{"compound": "V4Ti3RhS14", "space_group": "P3", "method": "r2SCAN", "shear modulus [GPa]": 42, "Young's modulus [GPa]": 103}